Computed values

We ran r²SCAN+U on hexagonal TlNiF3 in P63/mmc and found that its average on-site force constant of Tl is 39 N/m, its average on-site force constant of Ni is 212 N/m and its average on-site force constant of F is 87 N/m.
When YLF in I4_1/a is calculated with r2SCAN, the average on-site force constant of Li is 71 N/m, the average on-site force constant of Y is 277 N/m and the average on-site force constant of F is 106 N/m.
When K2CrCl5·H2O in Pnma is calculated with r²SCAN+U, the average on-site force constant of K is 23 N/m, the average on-site force constant of Cr is 255 N/m, the average on-site force constant of O is 594 N/m, the average on-site force constant of H is 257 N/m and the average on-site force constant of Cl is 68 N/m.
We ran r2SCAN on La3Pt4Zn4 in Immm and found that its average on-site force constant of La is 84 N/m, its average on-site force constant of Pt is 88 N/m and its average on-site force constant of Zn is 82 N/m.
We ran r2SCAN on Hf5Ge3 in P63/mcm and found that its average on-site force constant of Hf is 179 N/m and its average on-site force constant of Ge is 165 N/m.
When Cu2HgO4 in I4_1/amd is calculated with r2SCAN, the average on-site force constant of Cu is 417 N/m, the average on-site force constant of Hg is 102 N/m and the average on-site force constant of O is 214 N/m.
When Ba2PdF6 in Cmce is calculated with r2SCAN, the average on-site force constant of Ba is 110 N/m, the average on-site force constant of Pd is 376 N/m and the average on-site force constant of F is 91 N/m.
When Mg2Ir5ZnB2 in P4/mbm is calculated with r2SCAN, the average on-site force constant of Mg is 99 N/m, the average on-site force constant of Ir is 233 N/m, the average on-site force constant of Zn is 182 N/m and the average on-site force constant of B is 176 N/m.
We ran r2SCAN on CuInSeS in R3m and found that its average on-site force constant of Cu is 63 N/m, its average on-site force constant of In is 125 N/m, its average on-site force constant of Se is 134 N/m and its average on-site force constant of S is 113 N/m.
We ran r2SCAN on Cu6TiMoSe8 in P-42m and found that its average on-site force constant of Cu is 85 N/m, its average on-site force constant of Ti is 262 N/m, its average on-site force constant of Mo is 343 N/m and its average on-site force constant of Se is 145 N/m.
When Rb2KYF6 in P2_1/c is calculated with r2SCAN, the average on-site force constant of Rb is 36 N/m, the average on-site force constant of K is 57 N/m, the average on-site force constant of Y is 302 N/m and the average on-site force constant of F is 73 N/m.
We ran r2SCAN on K3Tl3SnO8 in R-3m and found that its average on-site force constant of K is 50 N/m, its average on-site force constant of Tl is 202 N/m, its average on-site force constant of Sn is 360 N/m and its average on-site force constant of O is 135 N/m.
We ran r2SCAN on Zn2VN3 in Cmc2_1 and found that its average on-site force constant of Zn is 142 N/m, its average on-site force constant of V is 539 N/m and its average on-site force constant of N is 264 N/m.
When Sn3IrS8 in C2/m is calculated with r²SCAN+rVV10, the average on-site force constant of Sn is 158 N/m, the average on-site force constant of Ir is 283 N/m and the average on-site force constant of S is 138 N/m.
When BaSrAs2 in P-62m is calculated with r²SCAN+rVV10, the average on-site force constant of Ba is 90 N/m, the average on-site force constant of Sr is 57 N/m and the average on-site force constant of As is 83 N/m.
We ran r2SCAN on H-type La2Si2O7 in P-1 and found that its average on-site force constant of La is 183 N/m, its average on-site force constant of Si is 742 N/m and its average on-site force constant of O is 281 N/m.